Computed values

Crystal & Symmetry & System & Functional & Calculated electronic band gap [eV] & experiment \\
\hline
Fr2NaGaF6 & Fm-3m & on the lattice of Fr2NaInF6 & HSE06 hybrid DFT & 7.5 & - \\
CaAuP & Cmcm & - & CAM-B3LYP & 1.9 & - \\
Ga4P2AsSb & P3m1 & - & CAM-B3LYP & 2.8 & - \\
W2ZnO4 & Fd-3m & - & HISS & 0.0 & - \\
CsNdS2 & P6_3/mmc & +1.5% biaxial strain in the (0001) plane & HSE06 hybrid DFT & 3.1 & - \\
Hf3Ru2Ir & P4/mmm & - & HSE06 hybrid DFT & 0.0 & - \\
ordered AlAs0.5Sb0.5 & P-4m2 & +2.4% biaxial strain in the (001) plane, other dimensions held & r2SCAN meta-GGA & 1.0 & - \\
B2PSb & R3m & - & M06-SX & 0.9 & - \\
Nb2SnS6 & P-3m1 & - & mBEEF & 0.0 & - \\
Zn2InPN4 & Pmn2_1 & - & r²SCAN+D4 & 1.8 & - \\
LuNi4Sn & F-43m & - & r2SCAN meta-GGA & 0.0 & - \\
alpha-cristobalite GeO2 & P41212 & +2.25% uniaxial strain along [100] & optB86b-vdW & 3.5 & unstrained GeO2 (rutile, P42/mnm): band gap 4.68 eV \\